Simulation summary

When Si replacing In in cubic indium monophosphide (space group F-43m) (charge +1, atom: P with 1 Si at 2.30 Å and 3 In at 2.62 to 2.63 Å, 2.3 Å from the defect) is calculated with r2SCAN ΔSCF (remark: such values missed their lab check, which had only other elements; one k-point can split like atoms by about 0.3 eV), the core-level P 2p binding-energy shift (relative to the perfect crystal) is 0.68 eV, the initial-state part of the P 2p shift (relative to the perfect crystal) is 0.65 eV and the final-state (screening) part of the P 2p shift (relative to the perfect crystal) is 0.03 eV.

When P replacing C neighboring an interstitial H atom in 4H-carborundum (space group P6_3mc) (4H polytype, charge 0, on the C site with 4 Si at 1.89 Å, atom: P with 4 Si at 2.14 to 2.23 Å, part of the defect) is calculated with PBEsol ΔSCF on r2SCAN geometries (remark: such values missed their lab check, which had only other elements), the core-level P 2p binding-energy shift (relative to P on Si's site at charge +1) is -3.53 eV.